formula, symmetry, case, functional, remark, result
Cs3K9In2As6, Pm, -, DFT (PBE), -, theoretical density 3.253 g cm⁻³; mean distance to the closest neighbouring atom 3.146 Å; a-axis lattice constant 10.54 Å; unit-cell parameter b 5.992 Å; cell length c 11.75 Å; lattice parameter β (conventional cell) 100.3 deg
CoCuAl₂, "Pmn2₁, No. 31", -, PET-OMat-S (machine-learned potential), without LO-TO splitting, maximum zone-center phonon frequency (no LO-TO splitting) 369 1/cm
ordered TlCl₀.₅I₀.₅, "Amm2, No. 38", "ultrathin sheet, number of layers: 1", rev-vdW-DF2, -, energy of cleavage 0.28 J m⁻²
Ag, R-3m, -, DFT (PBEsol), -, DOS within ~0.2 eV of EF 0.277 states/eV per atom; average electron speed at the Fermi level 13.04 10⁵ m/s
Ta₂NbC₃, "I4/mmm, No. 139", -, DFT (PBE), -, a-axis lattice constant 3.165 Å; cell length c 13.47 Å
CoNiGe2, Pmc21, "(010) surface, 6.0 Å film", DFT (PBE), -, surface energy γ 1.81 J m⁻²
ordered Sn₀.₂₅Si₀.₂₅Ge₀.₅, "I4̄2d, No. 122", "(110) face, hydrogen-terminated film, 6.3 Å thick", PET-OMat-S (machine-learned potential), -, E_surf with the bulk solid and H₂ molecules as reference states 0.243 J m⁻²
ordered Sn₀.₁₂₅Si₀.₈₇₅C, "Pm, No. 6", "neutral silicon self-interstitial (Siᵢ), periodic cell with 32 atoms", DFT (PBEsol), -, theoretical largest energy gap near the Fermi level 0.483 eV; theoretical occupied-unoccupied gap 0.000 eV
NbMoS₄, "P6̄m2, No. 187", "antimony dopant on a sulfur site (Sb_S) (next to 3 Nb), 6.25% Sb-doped", r2SCAN meta-GGA, "doubtful: the average over energy may be far from the value at the Fermi level itself, and can even change the other way", DOS within ~0.4 eV of EF 0.334 states/eV per atom
HfSeTe, -, "sheet, under +2% of biaxial strain in its plane", DFT (PBE), doubtful, electron affinity (EA) 4.66 eV
ordered CuI₀.₇₅Cl₀.₂₅, "P4̄3m, No. 215", -, WC, doubtful: it includes the strain energy of another functional's geometry, ΔE_mix vs. F4̄3m CuI and F4̄3m CuCl 21.94 meV per atom
PbSnSTe, "R3m, No. 160", -, PET-OMAD-S (machine-learned potential), -, compression modulus 46 GPa